DFT results

ωB97M(2)//PBE0-D3(BJ) gives the gas-phase reaction Zr(NMe2)4(CO) → Zr(NMe2)4 + CO (remark: not checked against measurements) a bond dissociation enthalpy at 298 K of 12.3 kJ/mol.
ωB97M-V//PBE0-D3(BJ) predicts that the gas-phase reaction Ti(OMe)3(SMe) → Ti(OMe)3 + SMe (remark: not checked against measurements) has a bond dissociation enthalpy at 298 K of 264.3 kJ/mol, a Gibbs energy change on reaction at 298 K and 1 bar of 207 kJ/mol, a Gibbs energy change on reaction at 500 K and 1 bar of 165 kJ/mol and a Gibbs energy change on reaction at 700 K and 1 bar of 123 kJ/mol.
PBE0-D3(BJ) gives the gas-phase reaction AlEt3(AsH3) → AlEt3 + AsH3 (remark: this method missed its lab check) a bond dissociation enthalpy at 298 K of 41.8 kJ/mol and a ΔrS(298 K, 1 bar) of 140 J/(mol K).
ωB97M-V//PBE0-D3(BJ) gives the gas-phase reaction W(CF3)Cl5 → WCl5 + CF3 (remark: spin-orbit coupling is treated only roughly) a bond dissociation enthalpy at 298 K of 75.5 kJ/mol, a Gibbs energy change on reaction at 298 K and 1 bar of 21 kJ/mol, a Gibbs energy change on reaction at 500 K and 1 bar of -16 kJ/mol and a Gibbs energy change on reaction at 700 K and 1 bar of -52 kJ/mol.